Simulation summary

Ca8Ge7AsO24 in P-1 was studied in GGA-PBEsol, where its formation energy per atom equals -2.29 eV per atom.

The (100) surface of monoclinic Na4S8Sn3 in #15 was studied in r²SCAN, where its surface energy per unit area equals 0.31 J/m².